DFT results

HSE06+D3 gives CsGaAlAsTe2 [P2221] a ΔH<sub>f</sub> of -0.71 eV per atom.